DFT results

Compound; Case; Theory; Remark; C_Q (e²qQ/h) of ¹⁷O [MHz]
amorphous InGaZnO4 (cooled at 270 K/ps); "O atom (bonded to 2 In, 1 Ga and 1 Zn; 3.95 Å from the defect) at an O vacancy holding two H (charge 0; as two H on metals; the missing O was bonded to 3 Zn; nearest metals Zn at 1.6 Å, Zn at 2.1 Å, Zn at 2.3 Å, Zn at 3.1 Å and In at 3.7 Å)"; LAK on r2SCAN geometries; "such values missed their lab check; a learned potential made the glass"; -2.87